DFT results

Formula, Case, Theory, Remark, Result
Ru on the Ni site at the coincidence interface between NiAl(110) and Ta-terminated TaN(0001) in the WC structure, "substituting on the most open Ni site, one solute atom per 1.51 nm², matched at 13:20 surface cells, rotated by 16.1°, TaN strained by 1.5% and -0.6%", r2SCAN, "not checked against measurements; an idealized interface, with no sites tried inside the TaN", impurity segregation energy with respect to a substitutional lattice site in bulk NiAl (negative if bound) -0.18 eV
Zn_Al at the Σ3 (111)[1-10] STGB in CsCl-type NiAl, one solute atom per 0.57 nm², PBEsol, not checked against measurements, "minimum segregation energy over all sites, relative to a substitutional site in bulk NiAl (negative if bound) 0.01 eV"
Ru substitution for Al at the coincidence-lattice interface between NiAl(110) and O-terminated α-quartz SiO2(0001), "one solute atom per 1.74 nm², matched at 15:8 surface cells, rotated by 30°, SiO2 strained by 2.9% and 0.8%", RPBE, "not checked against measurements; an idealized interface, with no sites tried inside the SiO2; the partner has distorted", "minimum segregation energy over all sites, relative to a substitutional site in bulk NiAl (negative if bound) -0.28 eV"
Mo replacing Al at the coincidence-site interface joining the (110) face of NiAl to the (110) face of body-centred cubic Ta, "one solute atom per 0.70 nm², matched at 2:3 surface cells, rotated by 0°, Ta strained by 0.1% and 0.1%", r2SCAN, "not checked against measurements; an idealized interface, with no sites tried inside the Ta", "minimum segregation energy over all sites, relative to a substitutional site in bulk NiAl (negative if bound) -0.65 eV"